{"compound": "InCu3O2", "space_group": "R-3m, no. 166", "method": "MACE-MPA-0 (machine-learned potential)", "elastic stiffness coefficient c11 [GPa]": 59.36, "elastic stiffness coefficient c12 [GPa]": 50.04, "elastic stiffness coefficient c13 [GPa]": 29.63, "elastic stiffness coefficient c33 [GPa]": 43.09, "elastic stiffness coefficient c44 [GPa]": -4.94}
{"compound": "NbWMo2S8", "space_group": "Pmm2, no. 25", "system": "neutral S vacancy (VS) (next to 2 Mo and 1 Nb), 24-atom cell, chemical potentials of the pure elements", "method": "PET-MAD-S 1.6 (machine-learned potential)", "remark": "doubtful: it includes the strain energy of another functional's geometry", "formation enthalpy [eV]": 2.97}